Crystal; Space group; Case; Method; Remark; Result
the reaction IrCp(CO)2* → Ir(CO)2* + (Cp)* on Ir(111); -; -; optB88-vdW//rev-vdW-DF2; "the same calculation in rev-vdW-DF2 missed its lab check; an adsorbate's ring lies on the surface, and has nearly left its metal"; intrinsic activation energy of the surface step, from the adsorbed reactant 0.43 eV
amorphous form of InGaZnO4; -; "O atom (bonded to 2 In and 1 Ga; 3.02 Å from the defect) at an O vacancy holding one H (charge -1; as H on metal; the missing O was bonded to 3 In; nearest metals In at 1.7 Å, In at 1.8 Å, In at 2.2 Å, Zn at 3.1 Å and In at 3.2 Å)"; r²SCAN; "not checked against measurements; a learned potential made the glass; it may ionize in a larger cell; metals trap two of the electrons, and in HSE06 such forms are almost never as stable as charge +1; without the cell's charged background, about 0.2 eV higher per unit of positive charge; with the core hole its sign may differ"; "initial-state O 1s core-level shift (CLS) from the mean O binding energy in the defect-free film -0.43 eV; O 1s binding energy shift without final-state effects, relative to the same atom in the absence of the defect -0.23 eV"
vacant O site near the interface between SiO2 and relaxed Si0.5Ge0.5(001); -; 3.1 Å into the amorphous SiO2 from interface 1, at a site bonded to 2 Si; HISS; "one site in one model; one charge is only metastable; the same calculation in HSE06 missed its lab check"; energy of the +1/0 transition level relative to the valence-band edge of Si0.5Ge0.5 -2.52 eV
HfN (hafnium(III) nitride); #225; vacancy-mediated gallium diffusion, on N's site, paired with a vacancy of N, rich limits set by the pure elements or spontaneous vacancies, ignoring other compounds; PBEsol on r²SCAN geometries; "the same calculation in r2SCAN missed its lab check; diffusion in real samples may be far faster"; "E_a for diffusion, equilibrium c_v, Hf-rich 3.31 eV; E_a for diffusion, equilibrium c_v, N-rich 5.21 eV"